| compound | space group | case | method | remark | result |
|---|---|---|---|---|---|
| TaN | P-62m | Li on Ta's site, the lowest of the inequivalent sites, rich limits set by the pure elements or spontaneous vacancies, ignoring other compounds | PBEsol on r2SCAN geometries | not checked against measurements; may not be converged with the cell's size | Li impurity formation energy in the Ta-rich limit, referenced to bulk Li 0.80 eV; Li impurity formation energy in the N-rich limit, referenced to bulk Li -1.89 eV |
| zinc-blende AlAs | - | O_As-Si_Al, charge 0, atom: Al with 1 O at 1.89 Å and 3 As at 2.46 to 2.52 Å, 1.9 Å from the defect | HSE06 ΔSCF on r2SCAN geometries | such values missed their lab check, which had only other elements; one k-point can split like atoms by about 0.3 eV | Al 2p XPS chemical shift relative to the defect-free host 0.85 eV |
| rhenium–osmium neutral-atom pair in isolation | - | lowest electronic state found, classical scattering, repulsive part of the potential, vs. center-of-mass energy | scalar-relativistic r2SCAN | not checked against measurements | momentum transfer cross-section σmt at a collision energy of 100 eV 5.08 Å²; momentum transfer cross-section σmt at a collision energy of 300 eV 3.53 Å²; momentum transfer cross-section σmt at a collision energy of 1000 eV 2.17 Å²; momentum transfer cross-section σmt at a collision energy of 3000 eV 1.29 Å² |
| InAs | F-43m | in compression along [110], other stresses relaxed | RPBE | past the first instability in r2SCAN | true stress in compression at 14% strain 11.1 GPa; true stress in compression at 16% strain 12.2 GPa; true stress in compression at 17% strain 12.5 GPa; true stress in compression at 18% strain 12.4 GPa; true stress in compression at 20% strain 10.1 GPa |